Simulation summary

amorphous indium gallium oxide with an atomic In:Ga ratio of 1:5, O atom (bonded to 3 Ga; 3.14 Å from the defect) at an O vacancy (charge 0; the missing O was bonded to 3 Ga; nearest metals Ga at 1.4 Å, Ga at 1.7 Å, Ga at 2.1 Å, Ga at 3.1 Å and Ga at 3.6 Å) / LAK on r2SCAN geometries (remark: such values missed their lab check; a learned potential made the glass) / C_Q(¹⁷O) 5.33 MHz
amorphous indium gallium oxide with an atomic In:Ga ratio of 1:1, O atom (bonded to 1 In and 2 Ga; 2.77 Å from the defect) at an O vacancy holding one H (charge -1; as H on metal; the missing O was bonded to 2 In and 2 Ga; nearest metals Ga at 2.3 Å, In at 2.3 Å, Ga at 2.5 Å, In at 2.7 Å and Ga at 2.8 Å) / DFT (r2SCAN) (remark: such values missed their lab check; a learned potential made the glass; it may ionize in a larger cell; metals trap two of the electrons, and in HSE06 such forms are almost never as stable as charge +1) / C_Q(¹⁷O) 5.09 MHz / asymmetry parameter of the nuclear quadrupole interaction 0.66